Simulation summary

compound & space group & method & result \\
\hline
Ti4CuGaN2 & P-6m2 & DFT (r2SCAN) & mean Bader charge on titanium atoms 1.46 e; mean Bader charge on copper atoms -1.07 e; mean Bader charge on gallium atoms -1.00 e; mean Bader charge on nitrogen atoms -1.89 e \\
Sn3MnS6 & P2_1/m, No. 11 & DFT (r2SCAN) & mean Bader charge on manganese atoms 1.28 e; mean Bader charge on tin atoms 1.49 e; mean Bader charge on sulfur atoms -0.96 e \\
In3Ca5 & P-62m, No. 189 & DFT (r2SCAN) & mean Bader charge on calcium atoms 1.23 e; mean Bader charge on indium atoms -2.06 e \\
RuAlSi & P-1 & DFT (r2SCAN) & mean Bader charge on ruthenium atoms -1.84 e; mean Bader charge on aluminum atoms 2.01 e; mean Bader charge on silicon atoms -0.17 e \\
KNa3TcO5 & C2/m & DFT (r2SCAN) & mean Bader charge on potassium atoms 0.85 e; mean Bader charge on sodium atoms 0.87 e; mean Bader charge on technetium atoms 2.42 e; mean Bader charge on oxygen atoms -1.18 e \\
C11H10CdN2O5 & P-1 & r2SCAN+rVV10 & mean Bader charge on nitrogen atoms -1.34 e; mean Bader charge on hydrogen atoms 0.25 e; mean Bader charge on cadmium atoms 1.37 e; mean Bader charge on carbon atoms 0.47 e; mean Bader charge on oxygen atoms -1.26 e \\
FeGeP6 & C2/m, No. 12 & DFT (r2SCAN) & mean Bader charge on iron atoms 0.35 e; mean Bader charge on germanium atoms 0.82 e; mean Bader charge on phosphorus atoms -0.20 e \\
LuPo & Fm-3m & r2SCAN+rVV10 & mean Bader charge on lutetium atoms 1.51 e; mean Bader charge on polonium atoms -1.51 e \\
PtRhLaSb2 & P4/nmm, No. 129 & DFT (r2SCAN) & mean Bader charge on lanthanum atoms 1.63 e; mean Bader charge on rhodium atoms -0.71 e; mean Bader charge on platinum atoms -1.26 e; mean Bader charge on antimony atoms 0.17 e \\
IrScLaO6 & P-31c, No. 163 & DFT (r2SCAN) & mean Bader charge on lanthanum atoms 2.29 e; mean Bader charge on scandium atoms 2.10 e; mean Bader charge on iridium atoms 2.30 e; mean Bader charge on oxygen atoms -1.12 e \\
La2Pt4GaSb3 & P-4m2 & DFT (r2SCAN) & mean Bader charge on lanthanum atoms 1.64 e; mean Bader charge on platinum atoms -1.16 e; mean Bader charge on gallium atoms 0.44 e; mean Bader charge on antimony atoms 0.31 e \\
AlZn4Au3Y2 & P-4m2, No. 115 & DFT (r2SCAN) & mean Bader charge on yttrium atoms 1.79 e; mean Bader charge on gold atoms -1.44 e; mean Bader charge on zinc atoms -0.10 e; mean Bader charge on aluminum atoms 1.13 e \\
Sn2Sr2N & P2_1/m, No. 11 & r2SCAN+rVV10 & mean Bader charge on strontium atoms 1.40 e; mean Bader charge on tin atoms -0.52 e; mean Bader charge on nitrogen atoms -1.76 e \\
ordered LaI2.5Cl0.5 & Pm, No. 6 & r2SCAN+rVV10 & mean Bader charge on lanthanum atoms 1.92 e; mean Bader charge on iodine atoms -0.62 e; mean Bader charge on chlorine atoms -0.75 e \\
CuIr2Ta & I4/mmm, No. 139 & DFT (r2SCAN) & mean Bader charge on tantalum atoms 1.70 e; mean Bader charge on iridium atoms -0.92 e; mean Bader charge on copper atoms 0.14 e \\
Ba4BiAs2 & I-42d & r2SCAN+rVV10 & mean Bader charge on barium atoms 1.25 e; mean Bader charge on bismuth atoms -1.54 e; mean Bader charge on arsenic atoms -1.73 e \\
Rb3CaPb2F9 & P-3m1 & DFT (r2SCAN) & mean Bader charge on rubidium atoms 0.92 e; mean Bader charge on calcium atoms 1.66 e; mean Bader charge on lead atoms 1.58 e; mean Bader charge on fluorine atoms -0.84 e \\
Cu3MnSe4O12 & P-1, No. 2 & r2SCAN+U & mean Bader charge on copper atoms 1.27 e; mean Bader charge on manganese atoms 1.59 e; mean Bader charge on selenium atoms 2.08 e; mean Bader charge on oxygen atoms -1.14 e \\
AuIrCa2N & P4/mmm, No. 123 & DFT (r2SCAN) & mean Bader charge on calcium atoms 1.43 e; mean Bader charge on iridium atoms -0.28 e; mean Bader charge on gold atoms -1.19 e; mean Bader charge on nitrogen atoms -1.38 e \\
Au2AgSrGe & Imm2, No. 44 & DFT (r2SCAN) & mean Bader charge on strontium atoms 1.49 e; mean Bader charge on silver atoms -0.15 e; mean Bader charge on gold atoms -0.70 e; mean Bader charge on germanium atoms 0.07 e \\
CrAg2F8 & P-1, No. 2 & DFT (r2SCAN) & mean Bader charge on silver atoms 1.25 e; mean Bader charge on chromium atoms 2.36 e; mean Bader charge on fluorine atoms -0.61 e \\
ZnRh2Ti & Fm-3m, No. 225 & DFT (r2SCAN) & mean Bader charge on titanium atoms 1.55 e; mean Bader charge on rhodium atoms -0.92 e; mean Bader charge on zinc atoms 0.28 e \\
GaZnNb4 & P4/mcc, No. 124 & DFT (r2SCAN) & mean Bader charge on niobium atoms 0.55 e; mean Bader charge on zinc atoms -1.07 e; mean Bader charge on gallium atoms -1.11 e \\
OsWV2 & Fm-3m, No. 225 & DFT (r2SCAN) & mean Bader charge on vanadium atoms 1.03 e; mean Bader charge on tungsten atoms -0.34 e; mean Bader charge on osmium atoms -1.72 e \\
Sc2SrSe4 & Pnma, No. 62 & r2SCAN+rVV10 & mean Bader charge on strontium atoms 1.51 e; mean Bader charge on scandium atoms 1.82 e; mean Bader charge on selenium atoms -1.29 e \\
AlZn2Au7 & C2/c, No. 15 & DFT (r2SCAN) & mean Bader charge on gold atoms -0.48 e; mean Bader charge on zinc atoms 0.67 e; mean Bader charge on aluminum atoms 2.01 e \\
YbFr2I4 & I4/mmm, No. 139 & r2SCAN+rVV10 & mean Bader charge on francium atoms 0.84 e; mean Bader charge on ytterbium atoms 1.47 e; mean Bader charge on iodine atoms -0.79 e \\
TiTa3(PO4)6 & P1 & r2SCAN+U & mean Bader charge on titanium atoms 2.22 e; mean Bader charge on tantalum atoms 3.18 e; mean Bader charge on phosphorus atoms 3.92 e; mean Bader charge on oxygen atoms -1.47 e \\
strontium iodide & Pnma, No. 62 & r2SCAN+rVV10 & mean Bader charge on strontium atoms 1.56 e; mean Bader charge on iodine atoms -0.78 e \\
Ba2FeCmO6 & Fm-3m, No. 225 & r2SCAN+U & mean Bader charge on barium atoms 1.58 e; mean Bader charge on iron atoms 1.96 e; mean net atomic charge of curium from Bader analysis 2.22 e; mean Bader charge on oxygen atoms -1.22 e \\
In3Pt2Sc2Ge & Cm, No. 8 & DFT (r2SCAN) & mean Bader charge on scandium atoms 1.58 e; mean Bader charge on platinum atoms -1.65 e; mean Bader charge on indium atoms 0.11 e; mean Bader charge on germanium atoms -0.16 e \\
RuAgRbBr6 & C2, No. 5 & r2SCAN+rVV10 & mean Bader charge on rubidium atoms 0.86 e; mean Bader charge on silver atoms 0.56 e; mean Bader charge on ruthenium atoms 1.10 e; mean Bader charge on bromine atoms -0.42 e \\